Computed values

Compound	Space group	System	Method	Remark	E_surf [J/m^2]
TaWSi4	No. 65	(1 0 0) surface plane, film 9.2 angstroms in thickness	LDA	doubtful: it includes the strain energy of another functional's geometry	2.6
GaN	-	(10-10) surface plane, film 8.3 angstroms in thickness	PET-OMAD-S (machine-learned potential)	-	1.7
rock-salt BaSe	No. 225	(0 0 1) surface plane, film 13.1 angstroms in thickness	WC	doubtful: it includes the strain energy of another functional's geometry	0.3
sinoite (Si2N2O)	-	(1 1 0) surface plane, film 9.4 angstroms in thickness	PET-OMat-S+D3(BJ) (machine-learned potential)	-	2.1
Sn2ZnO5	No. 63	(0 0 1) surface plane, film 10.4 angstroms in thickness	PBE+D3	doubtful: it includes the strain energy of another functional's geometry	1.8
AlSc2Mg	No. 225	(1 1 0) surface plane, film 4.9 angstroms in thickness	PBEsol	-	1.4
Al4CuRu	No. 123	(1 0 1) surface plane, film 10.0 angstroms in thickness	PBE	doubtful: it includes the strain energy of another functional's geometry	1.2
TaVO5	Pmn21	(100) surface, 9.4 Å film	revPBE	doubtful: it includes the strain energy of another functional's geometry	0.5
NbZr2CN2	No. 44	(0 1 0) surface plane, film 9.1 angstroms in thickness	r2SCAN	-	1.5
MnP-type PdSi	No. 62	(0 0 1) surface plane, film 12.2 angstroms in thickness	PBE	doubtful: it includes the strain energy of another functional's geometry	1.5
alpha-GeTe	R3m	(11-20) surface, 10.4 Å film	r2SCAN	-	0.3
Zn2HfBa	No. 123	(1 1 0) surface plane, film 9.9 angstroms in thickness	PET-MAD-S 1.6 (machine-learned potential)	-	0.7
orthorhombic ScLaO3	-	(0 0 1) surface plane, film 5.6 angstroms in thickness	MACE-MPA-0 (machine-learned potential)	-	1.1
LaFe2Ge2	I4/mmm	(101) surface, 3.8 Å film	PBE	doubtful	1.5
B2 ZrRu	No. 221	(1 1 0) surface plane, film 11.4 angstroms in thickness	SevenNet-l3i5 (machine-learned potential)	-	1.9
CaBrCl	No. 10	(1 1 0) surface plane, film 7.1 angstroms in thickness	PET-OMAD-S+D3(BJ) (machine-learned potential)	-	0.4
AlNbTiC	No. 164	(11-20) surface plane, film 7.7 angstroms in thickness	r2SCAN	doubtful: it includes the strain energy of another functional's geometry	2.7
ScTiN2	Pmmn	(010) surface, 8.8 Å film	PBEsol	doubtful: it includes the strain energy of another functional's geometry	1.4
cubic Li2S	-	(1 1 0) surface plane, film 6.0 angstroms in thickness	rSCAN	-	0.6
FeB	Pnma	(001) surface, 5.9 Å film	PBE	doubtful: it includes the strain energy of another functional's geometry	2.7
AlInB2Sb4	No. 8	(0 1 0) surface plane, film 10.1 angstroms in thickness	PBEsol	-	0.4
Mo2W3Nb2	No. 12	(1 0 0) surface plane, film 9.9 angstroms in thickness	PBE	doubtful: it includes the strain energy of another functional's geometry	3.2
PbSb2O6-type CaSb2O6	-	(11-20) surface plane, film 10.6 angstroms in thickness	PBEsol+D3(BJ)	doubtful: it includes the strain energy of another functional's geometry	1.7
CuPt-ordered In2AsSb	R3m	(11-20) surface, 4.5 Å film	PBEsol	-	0.4